| formula | case | theory | remark | initial-state Ga 1s binding-energy shift (relative to its element's mean in the defect-free film) [eV] | initial-state Ga 1s binding-energy shift (relative to the same atom without the defect) [eV] |
|---|---|---|---|---|---|
| a-GaZnO (Ga:Zn = 1:2) | Ga atom (bonded to 4 O; 2.28 Å from the defect) at interstitial H (charge +1; as a hydroxyl; nearest metals Ga at 2.3 Å, Zn at 2.4 Å, Ga at 2.4 Å, Ga at 2.6 Å and Zn at 2.7 Å) | DFT-r2SCAN | not checked against measurements; a learned potential made the glass; without the cell's charged background, about 0.2 eV higher per unit of positive charge; with the core hole its sign may differ | 0.40 | 0.40 |